Calculations on Zn₅Te₂SSe₂ [No. 1] (P1 order with 50% unlike pairs) with r²SCAN yield an energy difference ΔE with respect to the P1 arrangement having 67% dissimilar-atom pairs of 1.483 meV/atom.